DFT results

At the TASK level, Sc2GaN3 [P-3m1] (+1% biaxial strain in the (0001) plane, other dimensions held) shows a computed minimum direct band gap of 2.904 eV. At the revTPSS level, TiAl3-type TaPd₃ ((001) in-plane biaxial strain of +3%) shows a computed energy gap of 0.00 eV. According to HSE06, Sc₄CuAgGa₆ [No. 42] has a formation energy of -0.58 eV/atom. At the PBEsol level, Ga₂STe₂ [No. 9] shows a volume of 28.1 Å^3/atom.